{"compound": "near-interface Ga dangling bond (N3 backbonds) + NH2, Si3N4 on polar GaN", "system": "Si3N4/GaN interface 1, gallium-polar (0001) orientation of the GaN, 0.6 Å into the GaN", "method": "r2SCAN", "remark": "one site in one model; the site was built around H, so may be tight; a lower structure may be missing; its depth differs with its charge; not checked against measurements", "reaction energy for passivation exchanging atoms with gas-phase N2 and H2, Fermi level at mid-gap of GaN, exothermic negative [eV]": -0.57, "passivation energy ΔE_pass with NH3 as precursor and 1/2 H2 as by-product (negative = exothermic), E_F at midgap of GaN [eV]": 0.41}
{"compound": "S vacancy with added NH near the interface of amorphous HfO2 on single-layer MoS2", "system": "defect depth 1.5 Å from interface 1, host monolayer MoS2", "method": "r2SCAN+rVV10", "remark": "one site in one model; the passivant doesn't stay bonded at the defect; includes a wider rearrangement of the stack; not checked against measurements", "passivation reaction energy (negative if exothermic) exchanging atoms with N2 molecules and H2 molecules (Fermi level at mid-gap of monolayer MoS2) [eV]": -3.20, "passivation reaction energy (negative if exothermic) from NH3, releasing H2 (Fermi level at mid-gap of monolayer MoS2) [eV]": -2.20}
{"compound": "Si dangling bond backed by Si_2O, with added NH2, in the interface region of HfO2 on a Si(001) substrate", "system": "distance from interface 2 0.6 Å, within Si, underside (001) face adjoining HfO2", "method": "r2SCAN", "remark": "one site in one model; the site was built around H, so may be tight; a lower structure may be missing; the passivant also bonds to other atoms; its depth differs with its charge; not checked against measurements", "ΔE of passivation with N2 and H2 molecular references at E_F = E_midgap(Si), negative = exothermic [eV]": -2.79, "reaction energy for passivation by NH3 with release of 1/2 H2 (E_F at Si mid-gap, negative = exothermic) [eV]": -1.80}
{"compound": "a regular Si-Si bond with added NH near the interface of SiO2 on Si0.75Ge0.25(001) strained to Si", "system": "1.6 Å into the Si0.75Ge0.25 from interface 1", "method": "HISS", "remark": "one site in one model; a lower structure may be missing; not checked against measurements", "reaction energy for passivation exchanging atoms with gas-phase N2 and H2, Fermi level at mid-gap of Si0.75Ge0.25, exothermic negative [eV]": -1.40, "passivation reaction energy (negative if exothermic) from NH3, releasing H2 (Fermi level at mid-gap of Si0.75Ge0.25) [eV]": -0.17}